## aluminum boride AlB₂ [P6/mmm, hexagonal], uniaxial strain ∥ [11̄00]: +2%, transverse dimensions constant
HSE06 results
electronic density of states near the Fermi level (within about 0.2 eV): 0.106 states/eV per atom
elastic strain energy: 6.241 meV/atom
uniaxial stress (tension positive): 11.96 GPa